First-principles data

Na3Sr(CO3)(PO4) (P21) by DFT (r2SCAN) → longitudinal e_max 0.46 C m⁻², magnitude of the piezoelectric charge constant under hydrostatic pressure 3.1 pC/N, maximum longitudinal piezoelectric voltage coefficient g33* 150 mV m/N, maximum e31,f of a clamped film 0.80 C m⁻²
PtCaTeO6 (P312, #149) by DFT (r2SCAN) → longitudinal e_max 0.22 C m⁻², maximum d33 over all directions 1.8 pC/N, maximum shear piezoelectric response d_shear 3.7 pC/N, magnitude of the piezoelectric charge constant under hydrostatic pressure 0.0 pC/N, maximum longitudinal piezoelectric voltage coefficient g33* 19.9 mV m/N, largest electromechanical coupling k_t² 0.2 %
CuGaSnSe4 (I-4) by r²SCAN+rVV10 and r²SCAN → longitudinal e_max 0.19 C m⁻², maximum d33 over all directions 3.0 pC/N, maximum shear piezoelectric response d_shear 5.5 pC/N, magnitude of the piezoelectric charge constant under hydrostatic pressure 0.0 pC/N, maximum longitudinal piezoelectric voltage coefficient g33* 29.1 mV m/N, largest electromechanical coupling k_t² 0.4 %
Ru3Ti2Sb2 (R3m, #160) by DFT (r2SCAN) → longitudinal e_max 1.24 C m⁻², maximum d33 over all directions 6.9 pC/N, maximum shear piezoelectric response d_shear 12.9 pC/N, magnitude of the piezoelectric charge constant under hydrostatic pressure 0.8 pC/N, maximum longitudinal piezoelectric voltage coefficient g33* 15.5 mV m/N, largest electromechanical coupling k_t² 1.1 %